First-principles data

When the (110) surface of Au2Cu3 [I4/mmm] (8.6 Å film) is calculated with DFT (PBEsol), the work function φ is 5.0 eV.
We ran r2SCAN meta-GGA on a tetragonal Pb₃Sn₂S₄Se(100) slab [I4mm, No. 107] (8.3 Å film) (remark: doubtful: the cells may differ in a second way, such as a distortion that only some of them made, so their differences needn't come from the stated change) and found that its electron affinity χ is 3.3 eV.
When a neutral Pt interstitial in Mg3Pt3Al2 [P63/mcm] (32-atom cell, from the pure elements) is calculated with DFT (PBEsol), the formation energy E_f is 0.3 eV.
We ran HSE06 hybrid DFT on the P_Se defect (next to 2 Sc and 4 Y) in tetragonal YScSe₂ [P4/mmm, No. 123] (1 in 16) and found that its N(E) within ~0.4 eV of EF is 0.486 states/eV per atom.
When a tetragonal Ta₈Sn(100) slab [I4/mmm, No. 139] (14.7 Å film) is calculated with r2SCAN+SOC (remark: doubtful: it includes the strain energy of another functional's geometry), the γ_surf is 3.1 J/m2.
When the Au_Pd[0] defect (4-fold site) in tetragonal Ba₂Pd₃AuSn₄ [P4̄m2, No. 115] (30-atom cell, from the pure elements) is calculated with HSE06 hybrid DFT (remark: doubtful: it includes the strain energy of another functional's geometry), the formation energy E_f is 0.5 eV.
When cubic Ca₆SiGeO₂ [Fm3̄m, No. 225] is calculated with HSE06 hybrid DFT (remark: doubtful: the cell and its end members may not have kept one structure), the ΔH_mix relative to Ca₃GeO (Pm3̄m) and Ca₃SiO (Pm3̄m) is 0.079 meV atom⁻¹.
We ran rVV10 on a neutral Pb-on-Ga antisite (site 1 of 2) in Ga2PbBr6 [R3] (36-atom cell, from the pure elements) and found that its formation energy E_f is 0.5 eV.
When hexagonal close-packed elemental ruthenium is calculated with DFT (PBEsol), the N(E) within ~0.4 eV of EF is 0.787 states/eV per atom.
We ran SevenNet-l3i5 (machine-learned potential) on the In_Ga defect (site 1 of 3) in rhombohedral Ga₇Te₁₀ [R32, No. 155] (1 in 14) and found that its substitution energy E_sub is 0.1 eV.
We ran DFT (PBEsol) on a cubic MgTiAuAg(110) slab [F4̄3m, No. 216] (4.6 Å film) and found that its N(E) within ~0.2 eV of EF is 0.972 states/eV per atom.
We ran DFT-LDA on orthorhombic SrCaIr₂In₈ [Pmm2, No. 25] and found that its ΔHf is -0.4 eV per atom.
When a rhombohedral InGa₂AlO₆(112̄0) slab [R3̄, No. 148] (10.3 Å film) is calculated with PBEsol+D3 (remark: doubtful: it includes the strain energy of another functional's geometry), the γ_surf is 1.7 J/m2.
When a neutral As vacancy (site 6 of 6) in In6GaPAs6 [Imm2] (28-atom cell, from the pure elements) is calculated with DFT-LDA, the formation energy E_f is 2.1 eV.
When monoclinic ScBi₂AlO₆ [P2₁/c, No. 14] is calculated with MACE-MPA-0 (machine-learned potential), the arithmetic mean of the Voigt and Reuss shear moduli is 70.31 GPa, the VRH Young's modulus is 184.6 GPa, the ν (Hill average) is 0.313, the polycrystalline longitudinal elastic wave velocity vl is 5.709 km s⁻¹, the polycrystalline transverse sound velocity is 2.980 km s⁻¹ and the Debye temperature (elastic) is 430.2 K.
We ran PBEsol+DMFT on the Ga_Al defect in cubic V₆AlSn [Pm3̄, No. 200] (1 in 4) and found that its maximum dynamically screened moment of a d shell in the paramagnetic state is 0.459 Bohr magnetons and its largest instantaneous d-shell magnetic moment is 1.952 Bohr magnetons.
When a tetragonal NbMo₂(110) slab [I4/mmm, No. 139] (13.4 Å film) is calculated with HISS, the work function φ is 4.5 eV.
When the Cᵢ[0] defect in hexagonal Ti₄Ir₃ [P6₃/m, No. 176] (28-atom cell, Ti-rich) is calculated with r2SCAN meta-GGA, the formation energy E_f is -1.3 eV.
When the V_Cd[0] defect (site 2 of 3) in trigonal Cd₆S₅Se [P31m, No. 157] (36-atom cell) is calculated with HSE06 hybrid DFT, the calculated largest energy gap near the Fermi level is 1.537 eV and the maximum spin magnetic moment on a single atom is 0.434 Bohr magnetons.
We ran r2SCAN meta-GGA on cubic gadolinium monobismuthide (GdBi) [Fm3̄m, No. 225] and found that its magnetization M is 3.5 μB per atom.
We ran WC on orthorhombic Nb₃CN₂ [Immm, No. 71] and found that its N(E) within ~0.4 eV of EF is 0.405 states/eV per atom.
We ran PET-OMAD-S (machine-learned potential) on orthorhombic HfSnS₃Se [Imm2, No. 44] and found that its mean atomic volume is 23 Å³ per atom.
We ran HSE06 hybrid DFT on monoclinic RbAg₃Te₂ [C2/m, No. 12] and found that its mean atomic volume is 38 Å³ per atom.
When the Pt_Cu defect in trigonal CoNiCuAl₂ [P3m1, No. 156] (1 in 6) is calculated with PET-OMAD-S (machine-learned potential), the substitution energy E_sub is -1.1 eV.
We ran rMS-RPBEl on an orthorhombic Pt₂Cu(001) slab [Cmcm, No. 63] (3.9 Å film) and found that its calculated energy band gap is 0.0 eV.
When a tetragonal TiNbWAl(110) slab [P4mm, No. 99] (11.5 Å film) is calculated with HSE06 hybrid DFT, the calculated energy band gap is 0.0 eV.
We ran HSE03 on Sn substituting for Ga in In3GaAs4 [P3m1] (1 in 4) (remark: doubtful) and found that its total spin moment ms of the cell is 0.000 Bohr magnetons and its maximum spin magnetic moment on a single atom is 0.000 Bohr magnetons.
We ran r2SCAN meta-GGA on tetragonal NbVMo₂F₁₂ [I4/mmm, No. 139] (remark: not the ground state; doubtful: two programs disagree under PBEsol) and found that its mean atomic volume is 17 Å³ per atom.
When a (101̄0) slab of hexagonal rhodium monoboride (RhB) [P6₃/mmc, No. 194] (5.8 Å film) is calculated with DFT (PBEsol), the work function φ is 4.5 eV.
We ran r2SCAN+SOC on an orthorhombic Hf₂ZrRhAu₂Al₃(010) slab [Amm2, No. 38] (11.6 Å film) and found that its calculated energy band gap is 0.0 eV.
We ran HSE06 hybrid DFT on Sr2CuSi2O7 [P-421m] and found that its ΔHf is -2.7 eV per atom.
When tetragonal NaAg₂AsO₄ [I4̄2m, No. 121] is calculated with MACE-MPA-0 (machine-learned potential), the bulk modulus B0 is 56 GPa.